Calculated properties

| Compound | Space group | System | Theory | Remark | Result |
|---|---|---|---|---|---|
| β-Si3N4 | P63/m | Se on N's site, charge -2, spin 1/2, on the N site with 3 Si at a mean 1.74 Å, about C1 symmetry, nucleus: Si with 3 N at 1.78 to 1.85 Å and 1 Si at 2.45 Å, 3.03 Å from the atom with the most spin | DD-PBE0 on HSE06 geometries | this charge is never the stable one | N↑ − N↓ in the atom's Voronoi cell 0.087 electrons |
| zinc blende AlN co-doped with 16.7% Be and 16.7% Ti on the cation sites | - | σ = 0, single SQS configuration, Al32Be8Ti8N48 | LDA | not checked against measurements | a 4.316 Å |
| hydroxylated α-Al2O3(0001), with 15.3 bridging OH per nm² | - | band of the rock of CH2 bonded to C and Si (mixed with the rock of CH3 bonded to C; rock of CH2 bonded to two C; the higher in wavenumber of 2 such; one mode per cell) at the reacting site after the step O-H* + Si(nPr)Cl3 → O-Si(nPr)Cl2* + HCl, 1.4 nm² cell | PBEsol | not checked against measurements; the product may have lower forms | IR intensity per cell with the field normal to the surface 0.1 km/mol |
| reaction Zr(CH3CH(CH2)CH3)Br3* → Zr(CH3C(CH2)CH3)Br3* + H* on Al-terminated D023-ZrAl3(110) | - | - | r2SCAN+rVV10//rev-vdW-DF2 | the same calculation in rev-vdW-DF2 missed its lab check; the barrier may be too low, as DFT didn't follow the whole path | activation energy from the adsorbed reactant 0.53 eV |
| alpha-quartz silicon(IV) oxide | - | B(Si)-K(i), lowest-energy structure taken separately for each charge | HSE06 | depends on the cell's size; not checked against measurements | formation energy change ΔE_form of the defect in charge state 0 for a -1.5% hydrostatic change in cell volume 72 meV; formation enthalpy change of the defect in charge state 0 with uniaxial loading along [100] to -1% strain, preferred orientation 4 meV; formation enthalpy change of the defect in charge state 0 with uniaxial loading along [100] to +1% strain, preferred orientation -76 meV |
| Mg on Ga's site with added H near the interface of amorphous HfO2 on amorphous InGaZnO4 | - | 3.1 Å into the amorphous InGaZnO4 from interface 1 | HSE06 | one site in one model; its depth differs with its charge; not checked against measurements | H binding energy relative to interstitial H 5.8 Å into a-InGaZnO4, positive if bound, EF at the VBM of a-InGaZnO4 0.27 eV; Eb(H) referenced to H interstitial 5.8 Å inside a-InGaZnO4, bound > 0, EF = midgap of a-InGaZnO4 0.27 eV |
| otherwise clean Ge(001)-2×1 | - | reaction AsH2* → AsH* + H* (decomposition of an adsorbed fragment; the group's H moves to a surface Ge atom that is bonded to its site, and its As atom bonds to a surface Ge atom that is bonded to its site) at neighbouring atoms of two dimers in one row (Ge-AsH2 and Ge-H), 2.56 nm² cell | r2SCAN+rVV10 | - | d(H–Ge) at the TS (bond formed) 1.63 Å; d(As–Ge) at the TS (bond formed) 2.78 Å; R(As-H) in the transition-state geometry, bond broken 2.05 Å; minimum possible magnitude of the imaginary frequency at the saddle point 415 cm^-1 |
| C | Fd-3m | interstitial Mg, charge -2, no free-carrier scattering | PBEsol (partly with r2SCAN force constants) + T-matrix and Boltzmann transport | the same calculation in r2SCAN missed its lab check on dopants that give free carriers; from a small supercell, whose images affect the defect strongly | 300 K lattice thermal conductivity at a defect density of 1E17 cm-3 2290 W m⁻¹ K⁻¹; 300 K lattice thermal conductivity at a defect density of 1E18 cm-3 2070 W m⁻¹ K⁻¹; lattice thermal conductivity κl (300 K, 1e19 defects/cm³) 1250 W m⁻¹ K⁻¹; κph (T = 300 K, N_def = 1 × 10²⁰ cm⁻³) 455 W m⁻¹ K⁻¹ |
| amorphous In-Ga-Zn oxide (In:Ga:Zn = 3:1:1) | - | O atom (bonded to 3 In; 2.60 Å from the defect) at an O vacancy (charge +2; the missing O was bonded to 1 In and 2 Ga; nearest metals Ga at 2.1 Å, Ga at 2.2 Å, In at 2.8 Å, In at 3.4 Å and In at 3.5 Å) | LAK on r2SCAN geometries | such values missed their lab check; a learned potential made the glass | ¹⁷O QCC (C_Q) 4.29 MHz |
| a single Fe adatom on bare CoSi2(111), ending in a Si-Co-Si trilayer | - | - | rev-vdW-DF2 | the same calculation in r2SCAN+rVV10 missed its lab check on barriers | minimum activation energy for surface diffusion by hopping 1.731 eV |
| amorphous Ga-Zn-O with Ga:Zn = 1:5 | - | O atom (neighbours Ga at 1.83 Å (which has 4 O), Zn at 1.92 Å (4 O), Zn at 2.03 Å (4 O), Zn at 2.14 Å (3 O); 2.46 Å from the defect) at an O vacancy (charge 0; the missing O was bonded to 1 Ga and 2 Zn; nearest metals Zn at 1.6 Å, Zn at 1.6 Å, Ga at 2.4 Å, Zn at 2.7 Å and Zn at 2.8 Å) | LAK with a full core hole on r2SCAN geometries | such values missed their lab check; a learned potential made the glass | chemical shift of the O K absorption edge onset vs. the same atom with the defect absent -0.30 eV; shift in the center of gravity of the O K-edge absorption relative to the same atom without the defect -0.17 eV |
| Si3H8(a) → SiH3SiH2SiH2(a) + H(a) on Si-terminated Mo3Si(110) predosed to a coverage of 5.9 I atoms/nm² | - | cell cross-section 1.35 nm^2 | rev-vdW-DF2 | this method missed its lab check on clean surfaces' barriers; it may split as it lands; the barrier may be far too high, as the top wasn't joined to the reactant; getting through the layer probably has a higher barrier; no saddle, as the path falls straight to the products | activation energy along the proposed path, from the adsorbed reactant 0.87 eV |
| rutile titanium(IV) oxide | - | Pd(Ti) center, charge -1, spin 1/2, about D2h symmetry, nucleus: O with 3 Ti at 1.94 to 1.96 Å, 4.56 Å from the atom with the most spin, mean of 2 alike | HSE06 | - | principal component of A(¹⁷O) with the smallest absolute value -1.25 MHz; principal component of A(¹⁷O) with the second-largest magnitude -1.61 MHz; largest-magnitude principal value of the ¹⁷O hyperfine tensor -4.14 MHz; core-polarization contribution to the ¹⁷O isotropic hyperfine coupling constant 0.08 MHz |
| monoclinic HfO2 | P21/c | Ba on Hf's site next to F on O's site, charge 0, spin 1/2, on the O site with 3 Hf at a mean 2.08 Å, about C1 symmetry, nucleus: Hf with 8 O at 2.04 to 2.88 Å, 2.16 Å from the atom with the most spin | HSE06 | this charge is never the stable one | N↑ − N↓ in the atom's Voronoi cell -0.007 electrons; PAW-sphere p spin population of the atom -0.001 electrons; d contribution to the site's PAW-sphere spin magnetisation -0.006 electrons |
| gaseous PO2 | - | name: phosphorus dioxide | binary-encounter-Bethe (BEB) theory on G0W0 levels//ωB97X-D3(BJ) | not checked against measurements | electron collisional ionisation rate coefficient in a Maxwellian plasma with kT_e = 2 eV 4.2e-17 m³/s; electron collisional ionisation rate coefficient in a Maxwellian plasma with kT_e = 3 eV 5.2e-16 m³/s; electron collisional ionisation rate coefficient in a Maxwellian plasma with kT_e = 5 eV 4.7e-15 m³/s; electron collisional ionisation rate coefficient in a Maxwellian plasma with kT_e = 10 eV 3.1e-14 m³/s |
| NH2* → NH* + H* over Rh(211) with a NH precoverage of 9.4 per nm² | - | cell cross-section 1.07 nm^2 | rev-vdW-DF2 | this method missed its lab check on clean surfaces' barriers | activation energy from the adsorbed reactant 1.73 eV; transition-state energy relative to the separately adsorbed products 0.87 eV; ΔETS relative to the clean surface (gas-phase reference for both) 1.34 eV |
| MgO (magnesium monoxide) | #225 | B(Mg)-V(O), charge +1, atom: B with 2 O at 1.43 Å and 3 Mg at 2.37 to 2.45 Å, part of the defect | HSE06 ΔSCF on r2SCAN geometries | such values missed their lab check, which had only other elements | B 1s core-level shift with respect to B_Mg in the +1 charge state -2.08 eV |
| individual aluminum atom adsorbed on the (111) surface of gold under an equibiaxial compressive strain of 1.5% | - | - | r2SCAN+rVV10 | - | shortest distance to an Au atom at the most stable adsorption site 2.49 Å; vertical adatom height in the most favourable adsorption site, referenced to the clean surface's outermost atom 1.85 Å; QTAIM (Bader) charge at the minimum-energy site 1.26 e; adatom local spin magnetic moment, magnitude, by Hirshfeld analysis at the energetically most favourable site 0.00 Bohr magnetons; ΔE_hcp-fcc 0.046 eV |
| the reactant complex of the gas-phase oxidative addition CuI + CH3CH2I → Cu(C2H5)I2 | - | singlet | ωB97M-V//ωB97X-D3(BJ) | not checked against measurements | H(298 K) − ΣH(free reactants, 298 K) -104.9 kJ/mol |
| SiH3SiH2 on NbSi2(10-12) with Si termination and an Br precoverage of 6.5 per nm² | - | cell cross-section 1.53 nm^2 | optB88-vdW//rev-vdW-DF2 | the same calculation in rev-vdW-DF2 missed its lab check on clean surfaces; the surface itself rearranges; the layer rearranges into a higher form than its reference, and a lower one may exist; an adsorbed state may be short-lived; the clean surface was searched harder than the layer | change in adsorbate binding energy from the clean surface (positive = weakened, negative = strengthened) 0.71 eV |
| the aqueous reaction HOCl + Ge(OH)3(SiH3) → HCl + Ge(OH)3(OSiH3) | - | undissociated molecules at 1 mol/L in pure water, no explicit solvent | DLPNO-CCSD(T)/CBS//B3LYP-D4 plus ωB97M-V/SMD solvation | checked against only a few measurements | reaction free energy at 25 °C -363.8 kJ/mol |
| wurtzite GaN | P63mc | Sn on Ga's site next to a vacancy of Ga, charge +1, spin 3/2, about Cs symmetry, nucleus: Ga with 4 N at 1.93 to 1.95 Å, 1.93 Å from the atom with the most spin, mean of 2 alike, the lower in isotropic coupling's size of 2 such | HSE06 | the ground state is unsure | nuclear quadrupole coupling constant (NQCC) of gallium-69 11.1 MHz; ηQ 0.18; N↑ − N↓ in the atom's Voronoi cell -0.005 electrons; s-orbital spin population in the atom's PAW sphere -0.006 electrons; PAW-sphere p spin population of the atom -0.011 electrons; d contribution to the site's PAW-sphere spin magnetisation 0.009 electrons |
| zinc-blende gallium monophosphide | - | Si(Ga)-Te(P), charge +1, spin 1/2, about C3v symmetry, nucleus: Ga with 4 P at 2.36 to 2.37 Å, 7.74 Å from the atom with the most spin, mean of 6 alike | r2SCAN on HSE06 geometries | this charge is never the stable one; rough, as it's sensitive to the k-mesh; the isotropic part lacks core polarization; in a test radical the isotropic part was over 25% off the all-electron value | gallium-69 contact hyperfine constant 16.1 MHz; anisotropic part (A∥ − a_iso)/2 of the ⁶⁹Ga hyperfine interaction 0.61 MHz |
| Y2Si2O7 with an amorphous structure | - | reaction Si-O + HF → Si-F + H-O of one molecule with one Si-O bond, one reaction site chosen for a low transition state: 1.57 Å bond, attacked Si 4-fold coordinated by O, leaving O linked to 1 Si and 2 Y, making angles of 125° and 140° with the bond | r2SCAN on r2SCAN+rVV10 geometries | barely checked against measurements; a learned potential made the glass; other bonds change too; probably about 0.2 eV too low, to judge by coupled cluster on molecules; the search is unsure in glasses with a metal; the highest of 2 saddles; includes the molecule's move from another atom, where it may react more easily; the attacked bond doesn't fully break | ΔE‡ relative to the molecule's lowest minimum beside the bond 0.23 eV |